Simulation summary

With PBEsol, we obtain for CrPd12Zn3 [P4/mmm] a density of 11.17 g/cm³, a mean distance to the nearest neighbour of 2.702 Å, a lattice constant a of 3.836 Å, a lattice constant c of 15.41 Å and a mean distance from the Pd site to its 12 nearest neighbours of 2.716 Å.
Calculations on Al6ScBN8 [P3m1, No. 156] with r²SCAN yield a formation energy of -1.4 eV per atom.
With r²SCAN, we obtain for SnAuNi [F-43m, No. 216] a formation energy of 0.1 eV per atom.
With DD-r²SCANH, we obtain for C18H14O2Se2 [P-1, No. 2] (ε_biax = -0.75% in the (010) plane) (remark: doubtful: the k-mesh, or the interpolation on it, may be too coarse) a calculated band gap of 1.2 eV.
With r²SCAN, we obtain for hafnon (HfSiO4) (+1% (001) biaxial strain, out-of-plane dimension fixed) a calculated smallest direct gap of 6.229 eV.
With HSE06, we obtain for Sc2SbSe [R-3m, No. 166] (ε_biax = -2.4% in the (11-20) plane) a volume of 22 Å³ per atom.
Calculations on GaIn7As4P4 [Pm, No. 6] with r²SCAN yield a volume of 26 Å³ per atom.
Calculations on Pd2Cd [C2/m] with PET-OMat-S (machine-learned potential) (remark: without LO-TO splitting) yield a highest zone-center phonon frequency of 187 cm⁻¹.
With r²SCAN+D3(BJ), we obtain for Hf3SSeTe4 [P3m1, No. 156] a lattice constant a of 3.869 Å, a lattice constant c of 19.66 Å, a density of 7.538 g/cm³, a mean distance to the nearest neighbour of 2.755 Å, a shortest distance from S to its first shell of neighbours of 2.557 Å and a longest distance from S to its first shell of neighbours of 2.557 Å.
Calculations on C2F6Te [P21/m, No. 11] with rev-vdW-DF2 yield a mean distance from the Te site to its 4 nearest neighbours of 2.197 Å.
With LDA (VWN), we obtain for cubic VPbO3 [Pm-3m, No. 221] a density of states within about 0.2 eV of the Fermi level of 0.370 states/eV per atom, a spin polarisation near the Fermi level of 13.11 % and a largest spin moment on one atom of 0.272 μB.
With LDA, we obtain for Ir3B2 [Imma, No. 74] (ε = -1.5% along [001], all other strain components zero) a density of states within about 0.2 eV of the Fermi level of 0.361 states/eV per atom.
Calculations on In4Hf2SnO12 [P1] with PBEsol yield a mean electron effective mass of 0.26 electron masses.
With r²SCAN, we obtain for TaLiO3 [Cmmm, No. 65] a mean electron effective mass of 0.53 electron masses.
Calculations on Sn2Pb4SeTe5 [P3m1, No. 156] with PBEsol yield a calculated band gap of 0.3 eV.
With HSE06, we obtain for VTe [Cmcm] (+2.4% uniaxial strain along [100]) a largest spin moment on one atom of 2.412 μB.
With PBEsol, we obtain for Zr2LaKO6 [P4/mmm, No. 123] a bulk modulus of 167 GPa.
With r²SCAN, we obtain for AlGaZnSe4 [I-4, No. 82] a volume of 24 Å³ per atom.
With PBEsol+DMFT, we obtain for PdZrF6 [R-3] a largest lasting moment of a d shell in the paramagnet of 1.850 μB and a largest instantaneous moment of a d shell of 1.888 μB.
With r²SCAN, we obtain for Zr6HfN7 [R-3m, No. 166] (under 12 GPa) a change in volume of -4.052 %.
Calculations on B2 CoFe [Pm-3m] (+1.5% biaxial strain in the (110) plane) with LDA yield a calculated band gap of 0.0 eV. As measured, unstrained CoFe (phase not stated) has a band gap of 0 eV (metallic, no gap).
Calculations on beta-oxygen (O) (ε_biax = +1% in the (0001) plane) with HSEsol yield a calculated band gap of 4.2 eV.
Calculations on MnWCaP2 [I-4m2, No. 119] (ε = +2% along [100], all other strain components zero) with r²SCAN (remark: doubtful) yield an energy relative to the unstrained cell of 2.953 meV/atom and a uniaxial stress, positive in tension of 2.832 GPa.
Calculations on ZrNbMn2Ge2 [P4mm] with PBEsol yield a density of states within about 0.2 eV of the Fermi level of 0.601 states/eV per atom, a spin polarisation near the Fermi level of -4.70 % and a largest spin moment on one atom of 2.019 μB.
With r²SCAN+rVV10, we obtain for RhIr3La2Ge4 [P-4m2, No. 115] (under 20 GPa) (remark: doubtful) a refractive index at 589 nm of 2.955.
Calculations on Sr2SbI [R-3m, No. 166] with r²SCAN yield a bulk modulus of 24 GPa.
With PBEsol+DMFT, we obtain for CrZrSb [Pnma, No. 62] (under uniaxial strain of -0.8% in the [010] direction) a largest lasting moment of a d shell in the paramagnet of 3.579 μB and a largest instantaneous moment of a d shell of 3.819 μB.
Calculations on Na2BrI [P4/mmm] with PBEsol yield a volume of 30 Å³ per atom.
Calculations on Bi2SSeTe [Pm] with N12-SX yield a calculated smallest direct gap of 0.868 eV.
With r²SCAN, we obtain for Zr2MnIr2CuAl2 [Fmm2] (+1.5% biaxial strain in the (100) plane) a lattice constant a of 8.607 Å, a lattice constant b of 8.927 Å, a lattice constant c of 12.85 Å, a density of 9.947 g/cm³, a mean distance to the nearest neighbour of 2.652 Å and a shortest distance from Ir to its first shell of neighbours of 2.665 Å.
With HSE06, we obtain for CoCaSr2S6 [P21/c, No. 14] (FM ordering) a calculated band gap of 0.0 eV.
Calculations on ScIn3O6 [R-3, No. 148] (+3.6% shear, axes [11-20] and [0001]) with r²SCAN yield a mean electron effective mass of 0.27 electron masses.